B3LYP-D4/C-PCM with no outer waters gives [Au(NO₃)₂(H₂O)₂]⁺ dissolved in water (square planar, singlet, ligand bound by 2 O; ligand, in any protonation state: nitrate) a highest vibrational wavenumber in the harmonic approximation of 3709 cm^-1.
r2SCAN+rVV10 predicts that Mg/Sn co-doped rocksalt AlN with 8.33% Mg and 8.33% Sn on the cation sites (no applied stress, one SQS realization with cell contents Al₄₀Mg₄Sn₄N₄₈) has an effective coordination number of N of 5.9 and an average bond length of N of 2.050 angstrom.